Computed values

Task: estimate the transition-state theory on r²SCAN+rVV10 result for the reaction Ru(cymene)(chd·H)* + H2 → RuH(cymene)* + chd·H2 on Si(100)-(2×1), with one H on each dimer atom, carrying the product of Si-H* + Ru(cymene)(chd) → Si-Ru(cymene)(chd·H)* (1.18 nm² cell, gas at 10 Pa) (remark: not checked against measurements; a lower path may exist; the precursor's own reaction is doubtful; the saddle may be that of another motion).
Answer: E_a(from adsorbed state, 250 °C) in the Arrhenius rate law 1.03 eV, log10 A (s⁻¹), reaction from the adsorbed state, 250 °C 12.2, log k (base 10, k in s⁻¹) for the surface reaction from the adsorbed state at 250 °C 2.3, log10 of the reverse rate constant in s⁻¹ at 250 °C 3.4 and base-10 logarithm of the reactive sticking coefficient, 250 °C -9.9

Task: estimate the transition-state theory on optB88-vdW//r²SCAN+rVV10 result for tricarbonyl(2,3-dimethylbutadiene)ruthenium adsorbed on clean NiAl(110) (0.92 nm² cell) (remark: not checked against measurements; the adsorbed molecule has a nearly broken bond).
Answer: Arrhenius parameter E_a of molecular desorption at 250 °C 1.12 eV, log10 of the rate coefficient for molecular desorption in s⁻¹ at 150 °C 6.6, log10 of the rate coefficient for molecular desorption in s⁻¹ at 250 °C 9.2, log10 of the rate coefficient for molecular desorption in s⁻¹ at 350 °C 10.9 and log10 of the rate coefficient for molecular desorption in s⁻¹ at 450 °C 12.1

Task: estimate the transition-state theory on ωB97M-V//r²SCAN+rVV10 result for the reaction C6H6N* + H2 → aniline + H* at a full inhibitor layer of aniline (bound by aniline → C6H6N* + H*; 1.4 per nm²) on dehydrated surface of amorphous SiO2 bearing strained, exposed Si centers and 1.4 free OH groups per square nanometer (1.45 nm² cell, gas at 10 Pa) (remark: r2SCAN+rVV10 missed its lab check on layers' densities and losses; a higher saddle may lie on the way; a lower path may exist; one patch of a glass that a learned potential made; the slab has a lower form).
Answer: log10 of the net rate per site in s⁻¹ at 150 °C, for this reaction in the absence of competing ones -26.1, log10 of the net rate per site in s⁻¹ at 250 °C, for this reaction in the absence of competing ones -20.6, log10 of the net rate per site in s⁻¹ at 350 °C, for this reaction in the absence of competing ones -16.8 and log10 of the net rate per site in s⁻¹ at 450 °C, for this reaction in the absence of competing ones -14.1

Task: estimate the HSE06-D3(BJ)//r²SCAN+rVV10 result for HfCl4 adsorbed on a full inhibitor layer of benzoic acid (bound by PhCOOH + OH* → C7H5O2* + H2O; 5.0 per nm²), less one molecule per cell, on amorphous HfO2 with 6.7 OH per nm² (1.19 nm² cell) (remark: not checked against measurements; one patch of a glass that a learned potential made).
Answer: ΔE_ads for the molecularly adsorbed state (negative = stable) -0.66 eV

Task: estimate the rev-vdW-DF2//r²SCAN+rVV10 result for the reaction Mo(CO)6 → Mo(CO)5* + CO* at a full inhibitor layer of pyridine (bound by pyridine → C5H4N* + ½ H2; 4.5 per nm²) on clean TiN(100) (1.78 nm² cell) (remark: not checked against measurements; from a constrained structure, not a true saddle; the inhibitors move aside, over an unknown barrier).
Answer: saddle-point energy relative to the isolated reactants 4.17 eV and transition-state destabilization by the inhibitor (positive if raised), inhibited minus uninhibited surface at their respective best sites 4.74 eV

Q: What does transition-state theory on optB88-vdW//r²SCAN+rVV10 give for the reaction MoCl5 → MoCl4* + Cl* at a full inhibitor layer of (dimethylamino)trimethylsilane (bound by SiMe3(NMe2) → SiC5H14N* + ½ H2; 2.0 per nm²) on bare Rh(111) slab (0.99 nm² cell, gas at 10 Pa) (remark: not checked against measurements; an unconfirmed saddle; its electronic state is in doubt; r2SCAN+rVV10's magnetism here may be an artefact; the inhibitors move aside, over an unknown barrier; the product can fall back, so it assumes a further step that takes 1 s; with estimated vibrations)?
A: The log10 of the net rate per site in s⁻¹ at 250 °C, for this reaction in the absence of competing ones is -3.9, the log10 of the net rate per site in s⁻¹ at 400 °C, for this reaction in the absence of competing ones is -2.9 and the log10 of the net rate per site in s⁻¹ at 550 °C, for this reaction in the absence of competing ones is -2.3.

Task: estimate the r²SCAN+rVV10 result for the reaction [C8H18O3P]H* + HfCp(NMe2)3 → [C8H18O3P]Hf(C5H5)(NMe2)2* + HNMe2 (HfCp(NMe2)3 = (cyclopentadienyl)tris(dimethylamido)hafnium) at a full inhibitor layer of octylphosphonic acid (bound by OctPO3H2 → PC8H18O3* + ½ H2; 5.7 per nm²) on bare Ru(0001) slab (1.57 nm² cell) (remark: not checked against measurements; a lower path may exist; a structure isn't fully relaxed; an inhibitor lifts off the surface, over an unknown barrier; from a constrained structure, not a true saddle).
Answer: saddle-point energy relative to the isolated reactants 10.55 eV and barrier height measured from the adsorbed state 11.04 eV

Task: estimate the transition-state theory on optB88-vdW//r²SCAN+rVV10 result for bis(hexafluoroacetylacetonato)copper adsorbed on a full inhibitor layer of aniline (bound by aniline → C6H6N* + ½ H2; 5.4 per nm²), less one molecule per cell, on bare Cu(111) slab (1.48 nm² cell, gas at 10 Pa) (remark: not checked against measurements; crowded by its periodic images; with estimated vibrations).
Answer: common logarithm of the fraction of sites occupied by the intact molecule at equilibrium at 250 °C, disregarding reactions -2.7

Task: estimate the r²SCAN+rVV10 result for the reaction HfCl4 → HfCl3* + Cl* at a full inhibitor layer of (dimethylamino)dimethyl(3,3,3-trifluoropropyl)silane (bound by SiMe2(C2H4CF3)(NMe2) → SiC6H13NF3* + CH3*; 1.3 per nm²), less one molecule per cell, on bare W(110) slab (1.48 nm² cell).
Answer: TS bond length of the reacting Hf–Cl pair 3.23 Å and TS bond length of the reacting Cl–W pair 2.67 Å

Task: estimate the r²SCAN+rVV10 result for (cyclopentadienyl)indium adsorbed on a full inhibitor layer of aniline (bound by aniline + OH* → C6H6N* + H2O; 4.5 per nm²), less one molecule per cell, on a-Al2O3 (7.2 OH/nm²) (1.11 nm² cell) (remark: not checked against measurements; one patch of a glass that a learned potential made; the slab has a lower form).
Answer: ΔE_ads for the molecularly adsorbed state (negative = stable) -0.45 eV

Q: What does optB88-vdW//r²SCAN+rVV10 give for the reaction Mo(PhEt)(PhEt·H)* + H2 → MoH(PhEt)(PhEt·H)* + H* (with that H on an atom that held the fragment) on a-TiO2 (4.1 OH/nm²) bearing O-Mo(PhEt)(PhEt·H)* formed by O-H* + Mo(PhEt)2 → O-Mo(PhEt)(PhEt·H)* (1.46 nm² cell) (remark: not checked against measurements; a product has no bond to the surface, and might desorb; one patch of a glass that a learned potential made; other bonds change too; the precursor's own reaction is doubtful)?
A: The final-state energy with products adsorbed, relative to reactants at infinite separation is 0.18 eV.

Q: What does transition-state theory on optB88-vdW//r²SCAN+rVV10 give for the reaction [O]* + Ru(tmm)(CO)3 → [O]Ru(tmm)(CO)2* + CO (Ru(tmm)(CO)3 = tricarbonyl(trimethylenemethane)ruthenium) at a full inhibitor layer of acetic acid (bound by AcOH → C2H3O* + O* + ½ H2; 3.9 per nm²), less one molecule per cell, on bare Mo(110) slab (1.54 nm² cell, gas at 10 Pa) (remark: not checked against measurements; from a constrained structure, not a true saddle; the top may be a constrained point on the way into the layer; with estimated vibrations)?
A: The log k (base 10, k in s⁻¹) for the surface reaction from the adsorbed state at 250 °C is 9.0, the log10 of the reverse rate constant in s⁻¹ at 250 °C is 4.7 and the log10 of the gross forward rate per site in s⁻¹ at 250 °C, not corrected for the reverse reaction is -0.2.